Computed values

| compound | space group | case | method | net μ_spin per cell [Bohr magnetons] | largest single-site spin moment (m_max) [Bohr magnetons] |
|---|---|---|---|---|---|
| A-type Y2O3 | P-3m1 | As substituting for O (4-fold site), 11.1% As | GGA-PBEsol | 1 | 0.358 |